GaClBr⁺ formation from gas-phase GaClBr₂ (e⁻ + GaClBr₂ → GaClBr⁺ + Br + 2e⁻)
functional: r2SCAN-D4//ωB97X-D3(BJ)
remark: not checked against measurements
0 K thermochemical limit for the reaction: 11.60 eV

the gas-phase dissociative ionization e⁻ + ZrCl3(O2CH) → ZrCl2(O2CH) + Cl⁺ + 2 e⁻
functional: r2SCAN-D4//ωB97X-D3(BJ)
remark: not checked against measurements
0 K thermochemical limit for the reaction: 17.80 eV

the gas-phase dissociative ionization e⁻ + MoCl(CO)2 → MoCl(CO)⁺ + CO + 2 e⁻
functional: PBE0-D3(BJ)//ωB97X-D3(BJ)
remark: not checked against measurements; a ground state's spin is unsure
0 K thermochemical limit for the reaction: 9.51 eV

gas-phase dissociative electron attachment e⁻ + BMe3(NMe3) → BMe2(NMe3) + CH3⁻
functional: PBE0-D3(BJ)//ωB97X-D3(BJ)
remark: not checked against measurements
0 K thermochemical limit for the reaction: 3.94 eV

NH₂⁻ formation from gaseous Al(NH₂)₂ by electron-induced ion-pair dissociation, leaving Al(NH₂)⁺
functional: CCSD(T)//ωB97X-D3(BJ)
remark: not checked against measurements
0 K thermochemical limit for the reaction: 10.38 eV

gas-phase dissociative electron attachment e⁻ + Si(NMe2)3 → Si(NMe2)2 + NMe2⁻
functional: PBE0-D3(BJ)//ωB97X-D3(BJ)
remark: not checked against measurements
0 K thermochemical limit for the reaction: 1.64 eV

the gas-phase dissociative ionization e⁻ + HfF(NH2) → Hf(NH2)⁺ + F + 2 e⁻
functional: r2SCAN-D4//ωB97X-D3(BJ)
remark: not checked against measurements; the spin-orbit correction may lower a closed shell slightly too much
0 K thermochemical limit for the reaction: 13.14 eV

the gas-phase dissociative ionization e⁻ + ScCl2(OiPr) → ScCl(OiPr) + Cl⁺ + 2 e⁻
functional: B2GP-PLYP-D3(BJ)//ωB97X-D3(BJ)
remark: not checked against measurements
0 K thermochemical limit for the reaction: 18.16 eV